Computed values

When an yttrium atom occupying a tin lattice site next to a potassium atom occupying a tin lattice site in α-tin monoxide (charge 0, atom: K with 4 O at 2.61 to 2.66 Å, part of the defect) is calculated with PBEsol ΔSCF on r²SCAN geometries (remark: such values missed their lab check, which had only other elements), the K 2p BE shift referenced to the potassium-on-tin defect with charge -1 is 0.21 eV.